Task: estimate the PBEsol result for MgCdZnS3 (No. 160).
Answer: min. optical phonon freq. at Γ (imag. as negative) 43.68 cm⁻¹

Q: What does PBEsol give for Mo3NbN4 (No. 139)?
A: The min. optical phonon freq. at Γ (imag. as negative) is -327.0 cm⁻¹.